Simulation summary

We ran r2SCAN meta-GGA on a Zn atom (bonded to 4 O; 2.26 Å from the defect) at an O vacancy (charge 0; the missing O was bonded to 1 In, 1 Ga and 2 Zn; nearest metals Zn at 1.6 Å, In at 1.9 Å, Zn at 2.3 Å, Ga at 2.5 Å and Zn at 3.2 Å) in amorphous InGaZnO_x (In/Ga/Zn molar ratio 1/1/2) (remark: such values missed their lab check; a learned potential made the glass; it may ionize in a larger cell; includes a lasting rearrangement of the glass) and found that its C_Q(⁶⁷Zn) is 26.2 MHz and its EFG tensor asymmetry is 0.80. We ran LAK on r2SCAN geometries on a Zn atom (bonded to 4 O at 1.92 to 2.02 Å) in amorphous In-Zn oxide (In:Zn = 1:5) (defect-free, quenched sample 2) (remark: such values missed their lab check; a learned potential made the glass) and found that its C_Q(⁶⁷Zn) is 14.7 MHz. We ran HSE06 on r2SCAN geometries on a Zn atom (bonded to 5 O at 1.96 to 2.26 Å) in amorphous gallium-zinc oxide (5:1 Ga:Zn) (defect-free quenched configuration #1) (remark: such values missed their lab check; a learned potential made the glass) and found that its C_Q(⁶⁷Zn) is 16.0 MHz. We ran HSE06 on r2SCAN geometries on a Zn atom (bonded to 4 O at 1.90 to 2.21 Å) in low-density amorphous InGaZnO4 (5.24 g/cm³) (defect-free quenched configuration #1) (remark: such values missed their lab check; a learned potential made the glass; the sign means little, as η is near 1) and found that its C_Q(⁶⁷Zn) is 26.4 MHz. We ran r2SCAN meta-GGA on a Zn atom (bonded to 4 O at 1.91 to 2.02 Å) in amorphous In-Ga-Zn oxide (In:Ga:Zn = 5:1:6) (defect-free, quenched sample 2) (remark: such values missed their lab check; a learned potential made the glass) and found that its C_Q(⁶⁷Zn) is 23.1 MHz and its EFG tensor asymmetry is 0.52. When a Zn atom (bonded to 5 O at 1.95 to 2.23 Å) in amorphous gallium-zinc oxide (1:1 Ga:Zn) (defect-free quenched configuration #1) is calculated with r2SCAN with semicore states (remark: such values missed their lab check; a learned potential made the glass), the C_Q(⁶⁷Zn) is 13.7 MHz. We ran LAK on r2SCAN geometries on a Zn atom (bonded to 4 O at 1.85 to 2.04 Å) in amorphous In-Ga-Zn oxide (In:Ga:Zn = 2:1:2) (defect-free, quenched sample 4) (remark: such values missed their lab check; a learned potential made the glass) and found that its C_Q(⁶⁷Zn) is -24.8 MHz. When a Zn atom (bonded to 4 O; 3.76 Å from the defect) at interstitial H (charge +1; as a hydroxyl; nearest metals Zn at 2.5 Å, In at 2.5 Å, Zn at 2.7 Å, In at 2.8 Å and Ga at 3.5 Å) in amorphous InGaZnO_x (In/Ga/Zn molar ratio 3/1/2) is calculated with HSE06 on r2SCAN geometries (remark: such values missed their lab check; a learned potential made the glass; includes a lasting rearrangement of the glass), the C_Q(⁶⁷Zn) is -15.7 MHz.